Simulation summary

compound, space group, method, remark, result
Ga4Al2P3As3, P-4m2, GFN1-xTB (tight binding), -, GH 31.55 GPa; isotropic Young's modulus in the Voigt–Reuss–Hill (VRH) scheme 79.67 GPa; elastic stiffness constant C11 105.5 GPa; elastic stiffness constant C12 24.45 GPa; elastic stiffness constant C13 40.01 GPa; elastic stiffness constant C33 83.98 GPa
Ga2Al2N3P, Cmm2, PET-OMAD-S (machine-learned potential), -, GH 79.52 GPa; isotropic Young's modulus in the Voigt–Reuss–Hill (VRH) scheme 202.2 GPa; Voigt-Reuss-Hill Poisson ratio ν_VRH 0.272; empirical Vickers hardness estimate 12.01 GPa; longitudinal wave speed cL in a polycrystal 7.714 km s⁻¹; transverse acoustic velocity vT in polycrystalline form 4.320 km s⁻¹
In2K3Br5, "I4/mmm, No. 139", PET-OMat-S (machine-learned potential), -, GH 7.01 GPa; isotropic Young's modulus in the Voigt–Reuss–Hill (VRH) scheme 18.19 GPa; elastic stiffness constant C11 23.87 GPa; elastic stiffness constant C12 15.08 GPa; elastic stiffness constant C13 5.96 GPa; elastic stiffness constant C33 33.30 GPa
In5ScN6, "P3m1, No. 156", PET-MAD-S 1.6 (machine-learned potential), -, GH 53.04 GPa; isotropic Young's modulus in the Voigt–Reuss–Hill (VRH) scheme 141.1 GPa; elastic stiffness constant C11 219.3 GPa; elastic stiffness constant C12 110.5 GPa; elastic stiffness constant C13 95.62 GPa; elastic stiffness constant C33 202.6 GPa
ScIn2YO6, "P1, No. 1", SevenNet-0 (machine-learned potential), -, GH 53.84 GPa; isotropic Young's modulus in the Voigt–Reuss–Hill (VRH) scheme 143.6 GPa; Voigt-Reuss-Hill Poisson ratio ν_VRH 0.334; longitudinal wave speed cL in a polycrystal 6.235 km s⁻¹; transverse acoustic velocity vT in polycrystalline form 3.114 km s⁻¹; Debye temperature from elastic constants 434.2 K
IrLaAs2, "R-3m, No. 166", PET-MAD-S 1.6 (machine-learned potential), -, GH 54.98 GPa; isotropic Young's modulus in the Voigt–Reuss–Hill (VRH) scheme 139.5 GPa; elastic stiffness constant C11 214.1 GPa; elastic stiffness constant C12 68.01 GPa; elastic stiffness constant C13 64.65 GPa; elastic stiffness constant C33 118.3 GPa
Ag2Cs3I, "P4/mmm, No. 123", LDA, doubtful: it relaxed to a cell whose proportions differ from the given one's by over 8%, GH 7.89 GPa; isotropic Young's modulus in the Voigt–Reuss–Hill (VRH) scheme 19.84 GPa; elastic stiffness constant C11 22.38 GPa; elastic stiffness constant C12 11.63 GPa; elastic stiffness constant C13 7.13 GPa; elastic stiffness constant C33 25.95 GPa
YScF6, Fm-3m, PET-MAD-S 1.6 (machine-learned potential), -, GH 34.77 GPa; isotropic Young's modulus in the Voigt–Reuss–Hill (VRH) scheme 91.93 GPa; elastic stiffness constant C11 224.3 GPa; elastic stiffness constant C12 17.00 GPa; elastic stiffness constant C44 13.14 GPa; Voigt-Reuss-Hill Poisson ratio ν_VRH 0.322
RhNaKRbH6, "P3m1, No. 156", MACE-MPA-0 (machine-learned potential), -, GH 8.41 GPa; isotropic Young's modulus in the Voigt–Reuss–Hill (VRH) scheme 21.58 GPa; max. Γ phonon freq. (computed cell) 1784 cm-1; K2NaRhH6–Rb2NaRhH6 mixing energy (P-3m1 endmembers as reference) 1.322 meV/atom; Voigt-Reuss-Hill Poisson ratio ν_VRH 0.283; longitudinal wave speed cL in a polycrystal 3.330 km s⁻¹
NiSrCl6, "R-3m, No. 166", LDA, -, GH 16.30 GPa; isotropic Young's modulus in the Voigt–Reuss–Hill (VRH) scheme 42.77 GPa; elastic stiffness constant C11 43.66 GPa; elastic stiffness constant C12 24.80 GPa; elastic stiffness constant C13 35.41 GPa; elastic stiffness constant C33 96.51 GPa
Ga3YCa2, "P4/mmm, No. 123", PET-MAD-S 1.6 (machine-learned potential), -, GH 30.72 GPa; isotropic Young's modulus in the Voigt–Reuss–Hill (VRH) scheme 74.41 GPa; elastic stiffness constant C11 64.31 GPa; elastic stiffness constant C12 32.47 GPa; elastic stiffness constant C13 31.46 GPa; elastic stiffness constant C33 66.89 GPa
Cd2SrO3, "Immm, No. 71", PBEsol, -, GH 38.06 GPa; isotropic Young's modulus in the Voigt–Reuss–Hill (VRH) scheme 101.8 GPa; Voigt-Reuss-Hill Poisson ratio ν_VRH 0.338; longitudinal wave speed cL in a polycrystal 4.787 km s⁻¹; transverse acoustic velocity vT in polycrystalline form 2.369 km s⁻¹; Debye temperature from elastic constants 323.1 K
InAl4NAs4, "Imm2, No. 44", MACE-MPA-0 (machine-learned potential), -, GH 31.26 GPa; isotropic Young's modulus in the Voigt–Reuss–Hill (VRH) scheme 82.81 GPa; max. Γ phonon freq. (computed cell) 637.3 cm-1; In5NAs4–Al5NAs4 mixing energy (Imm2 endmembers as reference) -3.431 meV/atom; Voigt-Reuss-Hill Poisson ratio ν_VRH 0.324; longitudinal wave speed cL in a polycrystal 5.389 km s⁻¹
LiNa3Cl3Br, "P4/mmm, No. 123", MACE-MPA-0+D3(BJ) (machine-learned potential), -, GH 17.13 GPa; isotropic Young's modulus in the Voigt–Reuss–Hill (VRH) scheme 42.26 GPa; max. Γ phonon freq. (computed cell) 217.7 cm-1; Voigt-Reuss-Hill Poisson ratio ν_VRH 0.234; longitudinal wave speed cL in a polycrystal 4.408 km s⁻¹; transverse acoustic velocity vT in polycrystalline form 2.599 km s⁻¹
MoNi3Al2, P4/mmm, PET-OMat-S (machine-learned potential), -, GH 62.17 GPa; isotropic Young's modulus in the Voigt–Reuss–Hill (VRH) scheme 167.2 GPa; elastic stiffness constant C11 240.2 GPa; elastic stiffness constant C12 132.8 GPa; elastic stiffness constant C13 169.9 GPa; elastic stiffness constant C33 188.3 GPa
Pt3Ir, "Pmmm, No. 47", PET-OMAD-S (machine-learned potential), -, GH 97.53 GPa; isotropic Young's modulus in the Voigt–Reuss–Hill (VRH) scheme 263.4 GPa; Voigt-Reuss-Hill Poisson ratio ν_VRH 0.350; longitudinal wave speed cL in a polycrystal 4.401 km s⁻¹; transverse acoustic velocity vT in polycrystalline form 2.112 km s⁻¹; Debye temperature from elastic constants 288.2 K
Ga2InSb3, "Cmc21, No. 36", PBEsol, -, GH 26.12 GPa; isotropic Young's modulus in the Voigt–Reuss–Hill (VRH) scheme 66.31 GPa; max. Γ phonon freq. (computed cell) 215.4 cm-1; Voigt-Reuss-Hill Poisson ratio ν_VRH 0.269; empirical Vickers hardness estimate 3.944 GPa; longitudinal wave speed cL in a polycrystal 3.833 km s⁻¹
Sn3SSe2, "C2/c, No. 15", PET-OMAD-S (machine-learned potential), -, GH 22.48 GPa; isotropic Young's modulus in the Voigt–Reuss–Hill (VRH) scheme 59.06 GPa; Voigt-Reuss-Hill Poisson ratio ν_VRH 0.314; longitudinal wave speed cL in a polycrystal 3.731 km s⁻¹; transverse acoustic velocity vT in polycrystalline form 1.944 km s⁻¹; Debye temperature from elastic constants 220.3 K
Mo2Ru4RhAl, R-3m, MACE-MPA-0 (machine-learned potential), -, GH 90.79 GPa; isotropic Young's modulus in the Voigt–Reuss–Hill (VRH) scheme 247.9 GPa; elastic stiffness constant C11 506.3 GPa; elastic stiffness constant C12 287.3 GPa; elastic stiffness constant C13 175.1 GPa; elastic stiffness constant C33 489.9 GPa
AlInPAs, "Pmm2, No. 25", PBEsol, -, GH 34.90 GPa; isotropic Young's modulus in the Voigt–Reuss–Hill (VRH) scheme 89.74 GPa; Voigt-Reuss-Hill Poisson ratio ν_VRH 0.286; empirical Vickers hardness estimate 5.270 GPa; longitudinal wave speed cL in a polycrystal 5.213 km s⁻¹
Ba2H2Br3Cl, "Pm, No. 6", PET-OMat-S (machine-learned potential), -, GH 8.51 GPa; isotropic Young's modulus in the Voigt–Reuss–Hill (VRH) scheme 22.91 GPa; max. Γ phonon freq. (computed cell) 4250 cm-1; BaHBr2–BaHCl2 mixing energy (P2/m endmembers as reference) 6.195 meV/atom; Voigt-Reuss-Hill Poisson ratio ν_VRH 0.347; longitudinal wave speed cL in a polycrystal 3.030 km s⁻¹
GaPtV, "F-43m, No. 216", PET-OMAD-S (machine-learned potential), -, GH 52.98 GPa; isotropic Young's modulus in the Voigt–Reuss–Hill (VRH) scheme 143.8 GPa; elastic stiffness constant C11 214.0 GPa; elastic stiffness constant C12 144.7 GPa; elastic stiffness constant C44 70.40 GPa; Voigt-Reuss-Hill Poisson ratio ν_VRH 0.357
Sc2Se3, "C2/c, No. 15", r2SCAN, -, GH 37.30 GPa; isotropic Young's modulus in the Voigt–Reuss–Hill (VRH) scheme 91.23 GPa; Voigt-Reuss-Hill Poisson ratio ν_VRH 0.223; longitudinal wave speed cL in a polycrystal 4.836 km s⁻¹; transverse acoustic velocity vT in polycrystalline form 2.888 km s⁻¹
Ag2Sr2SeTeF2, "P4mm, No. 99", PET-MAD-S 1.6 (machine-learned potential), -, GH 24.46 GPa; isotropic Young's modulus in the Voigt–Reuss–Hill (VRH) scheme 63.91 GPa; elastic stiffness constant C11 97.75 GPa; elastic stiffness constant C12 32.56 GPa; elastic stiffness constant C13 43.25 GPa; elastic stiffness constant C33 66.18 GPa
Mo2SnC, P-6m2, PET-OMAD-S (machine-learned potential), -, GH 78.69 GPa; isotropic Young's modulus in the Voigt–Reuss–Hill (VRH) scheme 208.3 GPa; elastic stiffness constant C11 313.8 GPa; elastic stiffness constant C12 150.6 GPa; elastic stiffness constant C13 127.3 GPa; elastic stiffness constant C33 333.3 GPa
AlGa2In3Sb6, "C222, No. 21", PBEsol, -, GH 24.42 GPa; isotropic Young's modulus in the Voigt–Reuss–Hill (VRH) scheme 62.39 GPa; Voigt-Reuss-Hill Poisson ratio ν_VRH 0.277; empirical Vickers hardness estimate 3.687 GPa; longitudinal wave speed cL in a polycrystal 3.819 km s⁻¹; transverse acoustic velocity vT in polycrystalline form 2.120 km s⁻¹
Ni8Pd3Co, "C2/m, No. 12", EAM (force field), -, GH 59.09 GPa; isotropic Young's modulus in the Voigt–Reuss–Hill (VRH) scheme 157.4 GPa; max. Γ phonon freq. (computed cell) 287.1 cm-1; CoNi2–PdNi2 mixing energy (I4/mmm endmembers as reference) 8.946 meV/atom; Voigt-Reuss-Hill Poisson ratio ν_VRH 0.332; longitudinal wave speed cL in a polycrystal 4.907 km s⁻¹
ZnHg4Se5, "R3m, No. 160", PET-OMat-S (machine-learned potential), -, GH 15.59 GPa; isotropic Young's modulus in the Voigt–Reuss–Hill (VRH) scheme 41.71 GPa; elastic stiffness constant C11 67.49 GPa; elastic stiffness constant C12 31.50 GPa; elastic stiffness constant C13 28.45 GPa; elastic stiffness constant C33 75.13 GPa
ThAg2Cs2S4, "C2/m, No. 12", PBEsol, -, GH 18.88 GPa; isotropic Young's modulus in the Voigt–Reuss–Hill (VRH) scheme 48.61 GPa; Voigt-Reuss-Hill Poisson ratio ν_VRH 0.287; longitudinal wave speed cL in a polycrystal 3.311 km s⁻¹; transverse acoustic velocity vT in polycrystalline form 1.809 km s⁻¹
SnGe4Si, "P3m1, No. 156", PBEsol, -, GH 40.30 GPa; isotropic Young's modulus in the Voigt–Reuss–Hill (VRH) scheme 99.90 GPa; elastic stiffness constant C11 120.4 GPa; elastic stiffness constant C12 39.15 GPa; elastic stiffness constant C13 30.14 GPa; elastic stiffness constant C33 135.4 GPa
Ba4AsSbBr2, "P2/m, No. 10", PBEsol, -, GH 14.21 GPa; isotropic Young's modulus in the Voigt–Reuss–Hill (VRH) scheme 35.92 GPa; max. Γ phonon freq. (computed cell) 133.1 cm-1; Voigt-Reuss-Hill Poisson ratio ν_VRH 0.264; longitudinal wave speed cL in a polycrystal 3.025 km s⁻¹; transverse acoustic velocity vT in polycrystalline form 1.714 km s⁻¹
ZnSiN2, "R3m, No. 160", PET-OMAD-S+D3(BJ) (machine-learned potential), -, GH 93.14 GPa; isotropic Young's modulus in the Voigt–Reuss–Hill (VRH) scheme 240.4 GPa; elastic stiffness constant C11 341.0 GPa; elastic stiffness constant C12 120.5 GPa; elastic stiffness constant C13 104.7 GPa; elastic stiffness constant C33 382.4 GPa